Computed values

| Formula | Symmetry | Functional | Remark | Result |
|---|---|---|---|---|
| ordered Rb0.5Na0.5ZnP | P-3m1 | PET-OMat-S (machine-learned potential) | without LO-TO splitting | top optical phonon 311 cm⁻¹ |
| TlSbCl6 | C2/m | DFT (PBEsol) | - | lowest optical phonon at the zone centre (negative if imaginary) 18.63 cm⁻¹; mean electronic relative permittivity 3.392; long-wavelength refractive index (mean over directions) 1.842 |